DFT results

| Compound | Symmetry | System | Theory | Work function [eV] |
|---|---|---|---|---|
| Sc3ZnO | Pm-3m | (100) surface, ending in Sc2O over ScZn | DFT (r2SCAN) | 3.27 |
| Y5Ga3 | P4/ncc | (100) surface, ending in Y over Y and Ga | DFT (r2SCAN) | 3.04 |